crystal & system & theory & remark & C-C distance in the transition state (breaking bond) [Å] & magnitude of the transition state's imaginary frequency (rigid slab) [cm-1] & net Bader charge on the adsorbate in the transition state [e] & zero-point correction to the forward barrier [eV] \\
\hline
CH3CCHCCH* → CH3CCHC* + CH* on Al-terminated Ni2Al3(10-11) & - & rev-vdW-DF2 & - & 2.30 & 271 & -4.02 & -0.06 \\
CH2CCHC* → CH2C* + CHC* on Ir(111) precovered with 3.9 C atoms/nm² & simulation cell of 1.03 nm² in the surface plane & rev-vdW-DF2 & the layer rearranges into a higher form than its reference, and a lower one may exist; the search may have missed a lower arrangement of the layer & 2.16 & 391 & -0.57 & -0.12 \\
reaction CCHCHCHC* → CHCHC* + CHC* on Al/Cu-terminated θ-CuAl2(101) & - & rev-vdW-DF2 & the barrier may be too low, as DFT didn't follow the whole path & 2.45 & 195 & -3.67 & -0.11 \\